First-principles data

According to LAK, GeSb$_{2}$Te$_{4}$ (space group I$\bar{4}$m2) has an atomic volume of 34 A^3/atom. According to DFT (PBE), the Ru-Ir compound RuIr (space group Pm$\bar{3}$m) has an atomic volume of 15 A^3/atom. At the DFT (PBEsol) level, a sheet of MoTe2 (-0.75% uniaxial strain in its plane, at right angles to a shortest lattice vector) (remark: doubtful) shows a mean density of states in a window of roughly ±0.2 eV centred on E$_{F}$ of 0.205 states/eV per atom. According to GLLB-SC, Ge$_{4}$S$_{2}$SeTe (space group Pm) (+2% isotropic strain within the (001) plane) has a computed minimum direct energy gap of 0.810 eV.